Computed values

Compound  Space group  System  Functional  Remark  Result
(10-10) IrPt2 surface  No. 164  21.5 Å film  PBEsol  -  vacuum work function 5.59 eV
(0001) Co2Si3 surface  No. 164  9.3 Å film  PBEsol+SOC  doubtful: a missing or small moment may come from starting with too little spin, or none  vacuum work function 4.66 eV
CrCo4  No. 87  -  SevenNet-0 (machine-learned potential)  -  formation energy per atom -0.02 eV/atom
germanium nitride  No. 159  germanium-site cobalt (site 1 of 2), 1 in 12  r2SCAN+rVV10  -  total magnetization of the cell 5 μB; maximum local spin moment 2.918 μB
(1 0 0) MgTiIrPt surface  No. 119  4.1 Å film  HSE06  -  average DOS within approximately ±0.2 eV of the Fermi level 0.453 states/eV per atom
BaNiSnGe2  No. 107  nickel-site silver, 1 in 5  PET-OMat-S (machine-learned potential)  -  substitution energy 0.24 eV
Ta4WC5  C2/m  (100) surface, 13.5 Å film  PBEsol  -  vacuum work function 4.33 eV
Sc2PdAu  No. 123  neutral palladium vacancy, 32-atom cell, from the pure elements  PBEsol  -  defect formation enthalpy ΔHf 2.25 eV
TaW  No. 146  -  PBEsol  -  average DOS within approximately ±0.4 eV of the Fermi level 0.901 states/eV per atom; mixing energy relative to Ta and W in the Pm-3n structure -9.933 meV/atom
Mg6Ir2Ag  P-3m1  (0001) surface, 8.5 Å film  r2SCAN  -  specific surface energy 1.11 J m⁻²
(0 0 1) Ti3MoPt surface  No. 63  8.8 Å film  PBEsol  -  vacuum work function 4.48 eV
CaLa2Ag6  P6/mmm  Zr substituting for La, 1 in 6  r2SCAN  -  cell length a 8.278 angstrom; length of lattice vector c 3.571 angstrom; average of the 14 shortest interatomic distances from the doping site 3.213 angstrom; volume change per atom -3.752 %